compound & symmetry & system & measured & method & remark & result \\
\hline
bare Si(100) p(2×2) surface with tilted dimers & - & C atom (bonded to 3 H and Pt; C-Pt 2.10 Å) of intact adsorbed Pt(MeCp)Me3, coverage 0.85 per nm² & - & r2SCAN on r2SCAN+rVV10 geometries & partly dissociated, with a bond stretched by over 18%; at best metastable, as a reacted form is lower; a charge-transfer final state, so the main line may lie higher & Bader charge of C (with the core hole, counting its charge) -1.10 e; adsorbate's gain of Bader electrons with the core hole (which overstates the charge transfer) 0.54 \\
gaseous TiF3(OH) & - & name: trifluoro(hydroxo)titanium & - & binary-encounter-Bethe (BEB) theory on Hartree-Fock orbitals with an ωB97M-V threshold & not checked against measurements; Hartree-Fock's electronic state may differ from DFT's & total electron-impact ionization cross section at 200 eV 6.58 Å²; total electron-impact ionization cross section at 500 eV 4.41 Å²; total electron-impact ionization cross section at 1000 eV 2.83 Å² \\
gaseous BH(NMe2) & - & name: (dimethylamido)hydridoboron & - & B2GP-PLYP-D3(BJ)//ωB97X-D3(BJ) & not checked against measurements & vertical ionization energy 7.51 eV; adiabatic ionization energy 6.31 eV \\
gaseous MoH(CH3O)Cl4 & - & - & - & ωB97X-D3(BJ) & - & dipole moment 2.96 D \\
a 4-layer stack of WSe2 in AbA CaC AcA CaC stacking & - & sites lettered from the bottom, anions in capitals & - & rev-vdW-DF2 & not checked against measurements & valence band maximum relative to the vacuum above -5.101 eV; conduction band minimum relative to the vacuum above -4.029 eV \\
cubic In2O3 & - & Cr-on-In substitution, in its lowest form at each charge & - & HSE06 hybrid DFT & the supercell may bias an open shell's anisotropy; not checked against measurements & lowest principal value of the elastic dipole (positive if it expands the crystal) (charge +1, Fermi level at the valence band top) -11.3 eV; middle principal value of the elastic dipole (positive if it expands the crystal) (charge +1, Fermi level at the valence band top) -11.2 eV; highest principal value of the elastic dipole (positive if it expands the crystal) (charge +1, Fermi level at the valence band top) -10.4 eV \\
conversion of adsorbed CH3C(CH)O and adsorbed oxygen into adsorbed CH3C(C)O and adsorbed OH on Mo(110) & - & - & - & r2SCAN+rVV10//rev-vdW-DF2 & the same calculation in rev-vdW-DF2 missed its lab check & activation barrier from the separately adsorbed reactants 1.33 eV \\
gaseous SnCl2(thf) & - & name: dichloro(tetrahydrofuran)tin & - & ωB97X-D3(BJ) & - & Hirshfeld charge on the Sn atom 0.35 e; least positive Hirshfeld charge on one Cl atom -0.29 e; most positive Hirshfeld charge on one Cl atom -0.28 e; Hirshfeld charge on the tetrahydrofuran ligand 0.22 e \\
gas-phase reaction Ti(tBu)(NMe2)3 → TiH(NMe2)3 + Me2C=CH2 & - & - & - & PBE0-D3(BJ) & not checked against measurements & reaction enthalpy at 298 K 101.5 kJ/mol; reaction entropy at 298 K and 1 bar 181 J/(mol K) \\
second intermediate in the aqueous cleavage of the Si-N bond of Si(OH)3-NHSiH3 (a cluster model of silicon nitride) by F⁻ with NH4⁺ & - & 3 further explicit waters, etchant at 1 mol/L, its parts already together, associative path; at this point: adduct & - & B3LYP-D4/C-PCM & - & Si-N distance (bond to the leaving group) 1.989 Å; Si-F distance (new bond) 1.707 Å; angle between the new bond and the bond to the leaving group 177 degrees \\
amorphous mixed oxide of indium, gallium and zinc in the atomic proportions 10:1:1 & - & In atom (with a share of the trapped electrons; neighbours O at 2.16, 2.23, 2.33 and 2.55 Å; nearest metal In at 3.20 Å; 3.32 Å from the defect) at interstitial H (charge -1; as a hydroxyl; nearest metals In at 2.5 Å, In at 2.8 Å, In at 2.8 Å, Ga at 2.8 Å and Zn at 2.9 Å) & - & r2SCAN meta-GGA & such values missed their lab check, which had only other elements; a learned potential made the glass; it may ionize in a larger cell; metals trap two of the electrons, and in HSE06 such forms are almost never as stable as charge +1; includes a lasting rearrangement of the glass & quadrupole coupling C_Q of ¹¹⁵In -289 MHz; field-gradient asymmetry η 0.53 \\
Lu5Ir2 & C2/c & r2SCAN structure, axes b < c < a & - & r2SCAN+SOC + Boltzmann transport with a constant mean free path & the same calculation in r2SCAN missed its lab check & ordinary weak-field Hall coefficient at 295 K (negative if electron-like) (averaged over directions) -3.37 ×10⁻¹⁰ m³/C \\
bare Pnma-NiSi(010) (shortest cell edge along b) & - & Si atom (bonded to 3 C and N) of intact adsorbed SiMe3(NMe2), coverage 0.89 per nm² & - & r2SCAN ΔSCF on r2SCAN+rVV10 geometries & its lab check passed, but had no case like this; the thin slab distorts; the surface is metastable, as it has a lower form & initial-state part of the Si 2p3/2 shift (relative to the substrate's own line) 0.44 eV \\
HfO2:Er (Pca2₁, 12.5% cation-site substitution, 3.12% of O sites vacant for charge balance) & - & stress-free, one quasi-random Hf28Er4O62 cell, uniform polarization reversal with the polar and spacer layers swapping roles & - & DFT-LDA & not checked against measurements & switching barrier 47.0 meV per formula unit; energy of the reversed state relative to the start, with the dopants left in place 42.8 meV per formula unit; spontaneous polarization (half the charge switched along c) 44.0 μC/cm² \\
Pca2_1 Hf0.5Zr0.5O2 (011) slab in vacuum (8 cation layers) & - & polar axis c, Hf and Zr in alternate planes, with 2 × (O replaced by 2 F) on each face per 37 Å² cell & - & PBEsol on r2SCAN+rVV10 geometries & not checked against measurements; includes the effect of the field from its faces' net charge & excess energy per surface area (mean of both faces, relative to the crystal and free HF and H2O at 0 K) -0.237 J/m²; energy relative to the bulk monoclinic (P21/c) phase and free HF and H2O at 0 K -14.1 meV per cation \\
AbC AcB-stacked antiparallel bilayer HfSe2 & - & at -2% biaxial strain, sites lettered from the bottom, anions in capitals & - & DFT-LDA & not checked against measurements; rough, as the gap is nearly or fully closed & interlayer spacing between the facing atomic planes 2.959 Å; electrostatic potential step (vacuum above minus below) 24.3 mV; interlayer shear mode of rigid layers 11.7 cm-1; interlayer breathing mode of rigid layers 29.4 cm-1; mean electrostatic potential at the upper layer's atoms minus the lower's -0.5 mV \\
host In-O bond close to the interface of an amorphous HfO2 film on amorphous InGaZn4O7 & - & 0.7 Å into the amorphous InGaZn4O7 from interface 2, total charge 0, reaction: among the atoms of In-O + HF, a step that breaks Ga-F, Zn-O, Zn-O, Zn-O, O-Hf, Hf-O, Hf-O and O-H and forms Zn-F, Zn-O, Zn-O, O-Hf, O-Hf, Hf-O, Hf-O and O-H & - & HISS & one path at one site in one model; an end point may not be fully relaxed; may include a change elsewhere in the stack; not checked against measurements & energy of the initial state relative to the neutral site alone and HF in the gas -0.83 eV; energy of the final state relative to the neutral site alone and HF in the gas -0.73 eV \\
gas-phase reaction Se(iPr)2 → SeH(iPr) + propene & - & - & - & CCSD(T)//PBE0-D3(BJ) & not checked against measurements & reaction enthalpy at 298 K 88.8 kJ/mol \\
amorphous InGaZnO4 (cooled at 3 K/ps) & - & O atom (bonded to 1 In, 1 Ga and 1 Zn; 3.12 Å from the defect) at an O vacancy (charge +2; the missing O was bonded to 3 Ga; nearest metals Ga at 1.7 Å, Ga at 2.1 Å, Ga at 2.7 Å, Ga at 2.7 Å and In at 3.3 Å) & - & LAK on r2SCAN geometries & such values missed their lab check; a learned potential made the glass; includes a lasting rearrangement of the glass & quadrupole coupling C_Q of ¹⁷O 5.09 MHz \\
pair of neutral Ag and Hg atoms in vacuum & - & lowest electronic state found, relative to the separate atoms & - & scalar-relativistic CCSD(T) & not checked against measurements & interaction energy (1.6 Å apart) 25.04 eV; interaction energy (1.8 Å apart) 10.20 eV; interaction energy (2 Å apart) 3.852 eV; interaction energy (2.2 Å apart) 1.224 eV; interaction energy (2.4 Å apart) 0.203 eV; interaction energy (2.6 Å apart) -0.143 eV \\
one Ti atom on suspended single-layer 1H-MoTe2 containing one Mo vacancy & - & - & - & r2SCAN+rVV10 & this method missed its lab check; the top is a crossing of two electronic states & energy relative to the free atom (at the transition state for passing through) -3.87 eV; energy relative to bulk Ti (at the transition state for passing through) 1.00 eV; energy relative to an adatom on the pristine sheet (at the transition state for passing through) -2.05 eV \\
amorphous mixed oxide of indium, gallium and zinc in the atomic proportions 3:2:1 & - & O atom (bonded to 1 In, 1 Ga and 1 Zn; 3.71 Å from the defect) at an O vacancy (charge +2; the missing O was bonded to 2 In and 1 Zn; nearest metals In at 2.3 Å, In at 2.6 Å, Zn at 2.8 Å, Ga at 2.9 Å and Ga at 3.4 Å) & - & HSE06 on r2SCAN geometries & such values missed their lab check; a learned potential made the glass & quadrupole coupling C_Q of ¹⁷O 4.18 MHz \\
Fe & Im-3m & - & a = 2.86 Å (bcc, 298 K) & RPBE & - & lattice constant a 2.861 Å \\
F adsorbed on clean W(110), coverage 28.3 nm⁻² & - & 0.85 nm² cell & - & r2SCAN+rVV10 & a rebuilt layer, which a real surface needn't reach; this method missed its lab check on level shifts & work function 5.58 eV; change in work function from the unmodified surface 0.65 eV \\